Computed values

* amorphous InGaO_x (In/Ga = 1/2), Ga atom (bonded to 6 O; 3.11 Å from the defect) at an O vacancy with one H 3.6 Å away (charge -1; as H on metal; the missing O was bonded to 1 In and 2 Ga; the metals nearest to the vacant site are In at 1.5 Å, Ga at 1.7 Å, In at 2.5 Å, Ga at 3.0 Å and Ga at 3.3 Å): HSE06 on r2SCAN geometries (remark: such values missed their lab check; a learned potential made the glass; metals trap two of the electrons, and in HSE06 such forms are almost never as stable as charge +1) quadrupole coupling C_Q of ⁷¹Ga 19.3 MHz
* Ga2O3 in the amorphous state, Ga atom (bonded to 4 O; 3.44 Å from the defect) at interstitial H (charge -1; as H on metal; nearest metals Ga at 1.6 Å, Ga at 1.8 Å, Ga at 3.3 Å, Ga at 3.3 Å and Ga at 3.4 Å): HSE06 on r2SCAN geometries (remark: such values missed their lab check; a learned potential made the glass; usually not the lowest form at this charge) quadrupole coupling C_Q of ⁷¹Ga -14.1 MHz
* amorphous In-Ga oxide (In:Ga = 1:5), Ga atom (bonded to 4 O; 3.66 Å from the defect) at an O vacancy holding two H (charge +2; as one H on metal and a hydroxyl; the missing O was bonded to 3 Ga; nearest metals Ga at 1.8 Å, Ga at 2.1 Å, Ga at 2.1 Å, Ga at 3.1 Å and Ga at 3.6 Å): r2SCAN meta-GGA (remark: such values missed their lab check; a learned potential made the glass) quadrupole coupling C_Q of ⁷¹Ga 20.0 MHz, field-gradient asymmetry η 0.68
* a-InGaZnO (In:Ga:Zn = 2:3:1), Ga atom (bonded to 6 O; to 5 O without the defect; 2.54 Å from the defect) at interstitial H (charge +1; as a hydroxyl; nearest metals Ga at 2.5 Å, Zn at 2.6 Å, Zn at 2.8 Å, In at 2.9 Å and In at 2.9 Å): r2SCAN meta-GGA (remark: such values missed their lab check; a learned potential made the glass) quadrupole coupling C_Q of ⁷¹Ga -23.3 MHz, field-gradient asymmetry η 0.65
* amorphous GaZnO_x (Ga/Zn = 5/1), Ga atom (bonded to 4 O; 3.88 Å from the defect) at an O vacancy (charge +2; the missing O was bonded to 2 Ga and 1 Zn; nearest metals Ga at 2.0 Å, Ga at 2.1 Å, Zn at 2.5 Å, Ga at 3.6 Å and Zn at 3.7 Å): r2SCAN meta-GGA (remark: such values missed their lab check; a learned potential made the glass) quadrupole coupling C_Q of ⁷¹Ga -20.8 MHz, field-gradient asymmetry η 0.86
* a-InGaZnO (In:Ga:Zn = 4:1:1), Ga atom (bonded to 4 O; 3.96 Å from the defect) at an O vacancy (charge 0; the missing O was bonded to 3 In and 1 Zn; nearest metals In at 1.9 Å, In at 2.2 Å, Zn at 2.5 Å, In at 2.6 Å and Ga at 3.2 Å): r2SCAN meta-GGA (remark: such values missed their lab check; a learned potential made the glass) quadrupole coupling C_Q of ⁷¹Ga 22.4 MHz, field-gradient asymmetry η 0.74
* amorphous GaZnO_x (Ga/Zn = 2/1), Ga atom (bonded to 4 O; 1.85 Å from the defect) at an O vacancy (charge +2; the missing O was bonded to 2 Ga and 1 Zn; nearest metals Ga at 1.9 Å, Ga at 2.0 Å, Zn at 2.0 Å, Zn at 3.2 Å and Ga at 3.3 Å): r2SCAN meta-GGA (remark: such values missed their lab check; a learned potential made the glass; includes a lasting rearrangement of the glass) quadrupole coupling C_Q of ⁷¹Ga -15.1 MHz, field-gradient asymmetry η 0.68
* amorphous In-Ga oxide (In:Ga = 2:1), Ga atom (bonded to 5 O at 1.87 to 2.10 Å), defect-free, quenched sample 4: HSE06 on r2SCAN geometries (remark: such values missed their lab check; a learned potential made the glass) quadrupole coupling C_Q of ⁷¹Ga 11.8 MHz
* amorphous Ga-Zn oxide (Ga:Zn = 1:5), Ga atom (bonded to 4 O; 1.84 Å from the defect) at an O vacancy (charge +2; the missing O was bonded to 1 Ga and 2 Zn; nearest metals Ga at 1.8 Å, Zn at 2.1 Å, Zn at 2.5 Å, Zn at 3.2 Å and Zn at 3.6 Å): HSE06 on r2SCAN geometries (remark: such values missed their lab check; a learned potential made the glass) quadrupole coupling C_Q of ⁷¹Ga 20.3 MHz
* a-InGaZnO (In:Ga:Zn = 3:2:1), Ga atom (neighbours O at 1.82, 1.87 and 1.90 Å; H at 1.65 Å; nearest metal In at 3.23 Å; 1.65 Å from the defect) at an O vacancy holding two H (charge +2; as one H on metal and a hydroxyl; the missing O was bonded to 2 In, 1 Ga and 1 Zn; nearest metals Zn at 1.8 Å, Ga at 1.9 Å, In at 2.8 Å, In at 2.8 Å and In at 3.2 Å): LAK on r2SCAN geometries (remark: such values missed their lab check; a learned potential made the glass) quadrupole coupling C_Q of ⁷¹Ga -16.6 MHz, field-gradient asymmetry η 0.27
* amorphous In-Ga-Zn oxide (In:Ga:Zn = 1:4:1), Ga atom (bonded to 4 O at 1.81 to 1.92 Å) (the higher in coupling of 2 such), defect-free, quenched sample 3: HSE06 on r2SCAN geometries (remark: such values missed their lab check; a learned potential made the glass) quadrupole coupling C_Q of ⁷¹Ga 26.3 MHz
* amorphous InGaO_x (In/Ga = 1/1), Ga atom (bonded to 4 O; 2.91 Å from the defect) at an O vacancy with one H 2.1 Å away (charge -1; as H on metal; the missing O was bonded to 2 In and 1 Ga; the metals nearest to the vacant site are Ga at 1.6 Å, In at 2.0 Å, In at 2.2 Å, In at 3.7 Å and Ga at 3.7 Å): HSE06 on r2SCAN geometries (remark: such values missed their lab check; a learned potential made the glass; it may ionize in a larger cell; metals trap two of the electrons, and in HSE06 such forms are almost never as stable as charge +1) quadrupole coupling C_Q of ⁷¹Ga 19.8 MHz